[SevenNet-0 (machine-learned potential)] InAlO3 [#161], biaxial ε∥ = +0.5%, (10-10) plane: strain energy = 0.436 meV atom⁻¹, average in-plane stress (tensile positive) = 1.327 GPa
[MACE-MPA-0 (machine-learned potential)] Cs6OCl4 [#167], +1% [0001] uniaxial strain: strain energy = 0.266 meV atom⁻¹, uniaxial tensile stress (negative in compression) = 0.209 GPa
[LDA] stannite Cu2ZnGeTe4, biaxial ε∥ = +0.8%, (001) plane: strain energy = 0.695 meV atom⁻¹, average in-plane stress (tensile positive) = 0.564 GPa
[PET-OMAD-S+D3(BJ) (machine-learned potential)] MgZn2S2Se [#156], biaxial ε∥ = -1.5%, (0001) plane: strain energy = 3.832 meV atom⁻¹, average in-plane stress (tensile positive) = -2.002 GPa